First-principles data

formula & space group & case & method & remark & result \\
\hline
palladium & Fm$\bar{3}$m, #225 & 1/2⟨110⟩ edge dislocation with an S interstitial, Burgers vector b = 1/2⟨110⟩, ξ = ⟨112⟩, glide on (111), linear defect density of 1 per 9.5 Å & GGA-PBEsol & - & S nearest-neighbour distance at the dislocation core 2.19 Å; q_Löwdin(S) at the dislocation core 0.12 e; distance of the lowest-energy site from the dislocation core centre 1.2 Å; Voronoi excess volume of its most favourable core site before segregation 4.1 % \\
normal spinel magnesium aluminum oxide & - & Ce$_{Al}$ center, μ$_{i}$ = μ$_{i}$(pure element) for every species & rev-vdW-DF2 with HSE06 band edges & not converged with the cell's size; not checked against measurements & ΔH$_{f}$ (E$_{F}$ = E$_{VBM}$ + E$_{g}$/2) 2.40 eV; favoured charge state with the Fermi energy at the middle of the band gap 1 e \\
amorphous In-Ga-Zn-O (In:Ga:Zn = 10:1:1) & - & O atom (bonded to 2 In and 1 Ga at 2.07 to 2.28 Å), pristine, quenched model 7 & r²SCAN & such values missed their lab check; a learned potential made the glass & C_Q(¹⁷O) -4.15 MHz; EFG tensor asymmetry 0.60 \\
4H-silicon carbide & - & Va$_{Si}$-S$_{C}$ complex, 4H polytype, charge -2, Cs symmetry, atom: the defect's S, with 3 Si as neighbours & r²SCAN & - & largest wavenumber from the one-atom partial Hessian (rest of the lattice frozen) 403 cm-1; second-highest vibrational wavenumber from the single-atom partial Hessian (all other atoms frozen) 401 cm-1; Einstein wavenumber along the softest principal axis (all other atoms fixed) 312 cm-1 \\
ruthenium metal & P6$_{3}$/mmc, #194 & randomly distributed substitutional S on Ru sites, 12.0 defects per 100 lattice sites, static lattice, directionally averaged & r2SCAN + Kubo-Greenwood on PBEsol geometries & many defects may have changed form on relaxing & residual electrical resistivity 74.2 uOhm cm; concentration-normalised residual resistivity of the defects 6.2 μΩ cm per % of sites \\
diffusion of the interstitial O in bulk MnP-type NiSi & - & - & r²SCAN & not checked against measurements; some host atoms leave their sites in the lowest form & migration energy 0.56 eV \\
amorphous In-Ga-Zn-O (In:Ga:Zn = 1:1:4) & - & O atom (of those within 4 Å) whose 1s level changes most at an O vacancy (charge +2) & r2SCAN with half a core hole & such values missed their lab check; a learned potential made the glass; some sites include a lasting rearrangement of the glass & mean of 24 site-resolved O K-edge NEXAFS onsets (threshold of 0.25 Mb, spectra broadened by 1 eV and calibrated to the experimental peak of ZnO) 531.77 eV; photon energy at which the O K-edge absorption cross-section rises to 0.25 Mb (lowest of 24 sites, 1 eV broadening, calibrated on the experimental ZnO peak) 530.83 eV; highest O K-edge XAS onset energy among 24 sites (at a cross section of 0.25 Mb, broadened by 1 eV, aligned to the experimental ZnO peak) 533.08 eV; standard deviation (1σ) of the O K-edge absorption onset over 24 sites 0.57 eV; photon energy at which the O K-edge cross-section first reaches 0.25 Mb, averaged over the 4 sites bonded to 1 Ga and 3 Zn (1 eV broadening, calibrated to the measured ZnO peak) 532.17 eV; photon energy at which the O K-edge absorption cross-section rises to 0.25 Mb (mean of the 5 sites where the absorber is bonded to 1 In, 1 Ga and 1 Zn, 1 eV broadening, calibrated on the experimental ZnO peak) 531.51 eV \\
an N dangling bond (backed by two Si) near the interface of Si3N4 on the polar faces of Al0.25Ga0.75N & - & 4.8 Å into the amorphous Si3N4 from interface 2, the N face, (000-1), of Al0.25Ga0.75N against Si3N4, total charge 0, reaction: N-H + H′2 → N-H′ + HH′ & HSE & one path at one site in one model; not checked against measurements & IS energy vs. isolated neutral passivated site + H$_{2}$(g) 0.65 eV; E$_{FS}$ relative to isolated neutral passivated site + H$_{2}$(g) 0.65 eV \\
NiGe & Pnma & MnP-type structure, axes b < a < c, in tension along [001], other stresses relaxed & r²SCAN & this method missed its lab check & ideal tensile strength (ITS, first local maximum in true stress) 7.14 GPa; theoretical strength as a fraction of the modulus of elasticity E 0.053 \\
interface model of monoclinic HfO$_{2}$(001) on a-SiO$_{2}$ & - & Hf atom (bonded to 5 O at 2.07 to 2.31 Å and 1 Hf at 3.16 Å; 1.8 Å from the defect's centre; 1.6 Å into the monoclinic HfO2 from the interface) at an O vacancy (charge -1; spin moment 1 μB; 0.8 Å into the monoclinic HfO2 from the interface) in a stack & PBEsol ΔSCF on HSE06 geometries & atoms' shifts narrowly missed their lab check; one small model of the interface; the mean of any spin-split line; the frozen core made Hf's shifts 21% too large in test molecules & Hf 4f core-electron binding energy (CEBE) minus its mean inside the monoclinic HfO$_{2}$ without the defect -1.45 eV \\
a 6-atom Mn cluster on α-cristobalite SiO2(101) with 2.4 OSiMe3 and 2.4 OH per nm² & - & lowest form found, unreacted with the surface & r2SCAN+rVV10 & this method missed its lab check; an atom lies within the surface; may include a change of the surface itself; includes the cost of raising sunken adatoms to the surface; rests on an intact structure that is metastable against reacting with the surface; its magnetic state differs between methods & energy gain per atom on clustering of isolated adatoms (positive if clustering is favourable) 1.12 eV; adatom detachment energy (one atom, final state an isolated adatom) 1.49 eV \\
baddeleyite-type hafnium dioxide & - & Be$_{Hf}$ center, charge -1, spin 1/2, about C1 symmetry, nucleus: O with 3 Hf at 2.05 to 2.10 Å, 2.83 Å from the atom with the most spin & HSE & this charge is never the stable one & PAW-sphere p spin population of the atom 0.010 electrons \\
heavily doped ZnSe (F-43m) with 3.12% substitution of Zn by Al ([Al] = 6.9×10²⁰ cm⁻³) & - & periodically repeated neutral dopants, lattice constants fixed at the undoped r2SCAN values, no SOC & LAK on r2SCAN geometries & not checked against measurements & calculated undoped host band gap 2.323 eV \\
wurtzite AlN & P63mc & Hf on Al's site next to interstitial H, charge -1, spin 1/2, about C1 symmetry, nucleus: Al with 4 N at 1.87 to 1.90 Å, 5.38 Å from the atom with the most spin & DD-PBE0 on HSE06 geometries & - & ²⁷Al quadrupolar coupling constant 2.52 MHz; spin density integrated over the atom's Voronoi cell 0.009 electrons \\
Ir(hfac)(CO)$_{2}$* → Ir(hfac)(CO)* + CO* on Ir(111) with 7.4 Si atoms nm⁻² preadsorbed & - & 1.61 nm² cell, hfac: hexafluoroacetylacetonate & harmonic transition-state theory on rev-vdW-DF2 & this method missed its lab check on clean surfaces' barriers; the surface itself rearranges; the barrier may be too high, as the path starts above the reactants' lowest state; may be too fast, as any rise to the separated fragments isn't counted & log10 of the forward rate coefficient in s⁻¹ at 200 °C -4.5; log10 of the forward rate coefficient in s⁻¹ at 300 °C -1.2; log10 of the forward rate coefficient in s⁻¹ at 400 °C 1.2 \\
V_S–NH complex near the a-Al$_{2}$O$_{3}$/monolayer MoS$_{2}$ interface & - & located in the single layer of MoS$_{2}$, 1.5 Å off interface #1 & HSE06+D3(BJ) & one site in one model & net spin magnetic moment in charge state 0 0.00 Bohr magnetons \\
a-InGaZnO$_{4}$ obtained at a quenching rate of 3 K ps⁻¹ & - & O atom (bonded to 1 In and 2 Ga; 3.52 Å from the defect) at an O vacancy with one H 3.6 Å away (charge -1; as H on metal; the missing O was bonded to 2 In and 1 Zn; the metals nearest to the vacant site are Zn at 1.4 Å, Ga at 1.5 Å, In at 2.4 Å, Zn at 2.9 Å and Zn at 3.5 Å) & HSE06 on r2SCAN geometries & such values missed their lab check; a learned potential made the glass; metals trap two of the electrons, and in HSE06 such forms are almost never as stable as charge +1 & C_Q(¹⁷O) 6.03 MHz \\
gallium(III) nitride & P6$_{3}$mc, #186 & N PKA, wurtzite (B4), 4-fold coordinated by Ga, 192-atom box at 0 K, initial momentum tilted about 3° from [10$\bar{1}$0] and 59° from the bond vector toward a neighbor, with the Ga atom 3.7 Å ahead lying 0.5 Å off the recoil axis, one simulation with 20.6 eV transferred to the struck atom & r2SCAN molecular dynamics & - & PKA displacement magnitude Δr(t = 26.18 fs) 2.79 Å; PKA displacement magnitude Δr(t = 38.98 fs) 2.98 Å; PKA displacement magnitude Δr(t = 59.05 fs) 3.43 Å; PKA displacement magnitude Δr(t = 87.85 fs) 4.56 Å; PKA displacement magnitude Δr(t = 130.68 fs) 4.73 Å; PKA displacement magnitude Δr(t = 195.51 fs) 4.73 Å \\
non-crystalline Ga-Zn oxide of metal composition Ga:Zn = 2:1 & - & O atom (bonded to 2 Ga and 1 Zn; 2.91 Å from the defect) (the higher in coupling of 2 such) at an O vacancy with two H 3.4 and 5.8 Å away (charge +2; as one H on metal and a hydroxyl; the missing O was bonded to 2 Ga and 1 Zn; the metals nearest to the vacant site are Ga at 1.7 Å, Ga at 2.0 Å, Zn at 2.2 Å, Ga at 3.3 Å and Zn at 3.4 Å) & LAK on r2SCAN geometries & such values missed their lab check; a learned potential made the glass; includes a lasting rearrangement of the glass & C_Q(¹⁷O) 5.47 MHz \\
an N vacancy with added F near the interface of SiO2 on the polar faces of GaN & - & 5.9 Å into the GaN from interface 2, the N face, (000-1), of GaN against SiO2 & r²SCAN & one site in one model; not checked against measurements & binding energy of F relative to a free F atom (positive if bound), charge state +2 before and after binding 6.45 eV; binding energy of F relative to a free F atom (positive if bound), charge state +1 before and after binding 4.02 eV; binding energy of F relative to a free F atom (positive if bound), charge state 0 before and after binding 4.51 eV; binding energy with respect to free atomic fluorine (positive if favorable) for a Fermi level at the GaN valence band edge 6.34 eV; energy released on binding a free F atom with the Fermi level in the middle of the GaN band gap 5.16 eV; E$_{b}$ vs. free F atom (E$_{F}$ = E$_{c}$ of GaN, > 0 if bound) 4.50 eV \\
gallium(III) arsenide & - & Va$_{As}$-Zn$_{Ga}$ complex, charge +1, spin 1/2, about Cs symmetry, nucleus: Ga with 3 As at 2.45 to 2.46 Å, with the most spin & HSE & this charge is never the stable one; the isotropic part lacks core polarization & ⁶⁹Ga isotropic hyperfine coupling 831 MHz; b(⁶⁹Ga) (axial hf term, A∥ = a + 2b) 70.8 MHz \\
HZO & Pc, #7 & Cr$_{Hf}$ center, polar orthorhombic phase, Hf and Zr in alternate (001) planes, charge 0, spin 1, about C1 symmetry, nucleus: O with 1 Cr at 1.97 Å, 2 Zr at 2.15 to 2.28 Å and 1 Hf at 2.40 Å, 1.97 Å from the atom with the most spin & HSE & - & oxygen-17 hyperfine interaction tensor eigenvalue closest to zero -1.88 MHz; intermediate-magnitude principal value of the ¹⁷O hyperfine tensor 2.34 MHz; ¹⁷O A-tensor eigenvalue of largest magnitude 12.9 MHz; core-polarization contribution to the ¹⁷O isotropic hyperfine coupling constant -2.88 MHz \\
Si(100)-(2×1):H (one H per dimer atom) & - & reaction Si-H* + Al(OMe)3 → Si-Al(OMe)2* + MeOH (ligand exchange on a hydrogen-ended surface), simulation box cross-sectional area: 1.18 nm2 & HSE06-D3(BJ)//r2SCAN+rVV10 with a ωB97M-V cluster correction & not checked against measurements & energy of adsorption of the unreacted species (exothermic taken as negative) -0.63 eV; E(separated products) − E(separated reactants) 0.62 eV; reaction energy from isolated reactants to adsorbed products (before desorption) -0.58 eV; desorption energy of the gas-phase product 1.19 eV \\
breakdown of CCHCHCC already adsorbed on rhodium (100) into CCHCHC* and adsorbed C & - & - & rev-vdW-DF2 & - & C–C distance at the transition state (breaking bond) 1.81 Å; abs(ν$_{imag}$) at the TS, rigid slab 467 cm-1; net QTAIM charge on the adsorbate in the transition state -1.00 e; zero-point energy correction to the forward activation energy -0.05 eV \\
Cu2O & Pn-3m & N on O's site next to a vacancy of O, charge -1, Cs but nearly C3v symmetry, local vibrational mode: the 3rd highest of 3 & r²SCAN & its lab check passed, but had no case like this; the structure may be metastable in r2SCAN & harmonic vibrational frequency 690 cm-1; harmonic LVM frequency (defect nitrogen as ¹⁵N instead of ¹⁴N) 673 cm-1 \\
InAs (F-43m) with 6.25% of the In atoms replaced by Ca (1.1×10²¹ cm⁻³) & - & periodic dopant array, charge state q = 0, cell fixed to the undoped r2SCAN+rVV10 lattice, no SOC & r²SCAN & not checked against measurements & doping-induced shift of the lowest level of the split conduction band edge -1.770 eV; lowest-sublevel spectral weight of the split conduction band minimum (CBM) 9 %; change in energy on doping of the second-lowest level arising from the conduction band edge splitting 0.267 eV; spectral weight of the second-lowest CBM-derived level 85 % \\
c-CeO$_{2}$(110) (fluorite, Fm-3m, free-standing slab, 8 cation layers) & - & both surfaces substituted, each with 1 × (3 O → 2 N) per 42 Å² & r2SCAN+rVV10 & not checked against measurements & mean bond length of surface oxygen with 3 cation neighbours 2.30 Å; average net atomic charge (Bader) of surface oxygen with 3 cation neighbors -1.20 e \\
a-Al$_{2}$O$_{3}$/a-InGaZn$_{4}$O$_{7}$ stack & - & Zn atom (bonded to 4 O at 1.91 to 2.15 Å; 2.1 Å from the defect's centre; 0.1 Å into the amorphous Al2O3 from the interface) at an O vacancy (charge +2; 1.0 Å into the amorphous InGaZn4O7 from the interface) in a stack & HSE06 ΔSCF & atoms' shifts narrowly missed their lab check; one small model of the interface; includes a wider rearrangement of the stack & Zn 2p core-level shift relative to the same atom in the defect-free structure 1.09 eV \\
amorphous In-Ga-Zn-O (In:Ga:Zn = 2:1:3) & - & O atom (bonded to 2 In and 2 Zn; to 1 In and 2 Zn without the defect; 2.81 Å from the defect) at interstitial H (charge -1; as H on metal; nearest metals Zn at 1.5 Å, Zn at 1.8 Å, Zn at 1.9 Å, Zn at 2.9 Å and Zn at 3.4 Å) & LAK on r2SCAN geometries & such values missed their lab check; a learned potential made the glass; usually not the lowest form at this charge; includes a lasting rearrangement of the glass & C_Q(¹⁷O) 1.47 MHz \\
non-crystalline In-Zn oxide of metal composition In:Zn = 2:1 & - & Zn atom (bonded to 4 O; to 5 O without the defect; 2.38 Å from the defect) at an O vacancy (charge +2; the missing O was bonded to 3 In and 1 Zn; nearest metals In at 2.3 Å, Zn at 2.4 Å, In at 2.7 Å, In at 2.8 Å and In at 3.0 Å) & r²SCAN & such values missed their lab check; a learned potential made the glass; includes a lasting rearrangement of the glass & ⁶⁷Zn quadrupole coupling constant (C_Q) 30.3 MHz; EFG tensor asymmetry 0.27 \\
TiC(001)/P4mm-PbZr$_{0.5}$Ti$_{0.5}$O$_{3}$(001)/TiC(001) capacitor under short-circuit boundary conditions & - & 17 cation planes thick, ending in PbO, ordered alloy, rock-salt TiC strained to fit the film, abrupt single-domain model & HSE06 band edges on the r2SCAN+rVV10 line-up & this method missed its lab check; the electrode is strained by up to 7.7%; a band edge is near the Fermi level in r2SCAN+rVV10, so carriers may spill into the film & E$_{C}$ − E$_{F}$ at the interface that the polarisation points away from 1.74 eV; electron injection barrier at the electrode to which the polarization points 0.32 eV; Φ$_{p}$ (P pointing away from the interface) 1.82 eV; φ$_{Bp}$ at the interface where P points from the film into the electrode 3.23 eV \\
Ge vacancy near the interface of pseudomorphic Si on Si0.75Ge0.25(001) & - & depth 2.1 Å in Si$_{0.75}$Ge$_{0.25}$ from interface 1, 4 Si nearest neighbours & HSE & one site in one model & net spin magnetic moment in charge state +1 1 Bohr magnetons; R$_{min}$(Si-Si) across the vacancy (charge +1) 3.11 Å; largest Hirshfeld-projected spin on any one atom, an Si atom, charge state +1 0.46 Bohr magnetons \\